Calculated properties

fluorine incorporated in place of oxygen in a low-density amorphous InGaZnO4 network (mass density 4.75 g/cm³), parent site O, CN = 3: Ga 1.82 Å, In 2.07 Å, In 2.17 Å, Fermi level: CBM, references: ½F2, ½O2 by HSE06 (remark: a learned potential made the glass; not checked against measurements; one site in one model) => E^f (q = +1) -0.47 eV, E^f (q = -1) -0.61 eV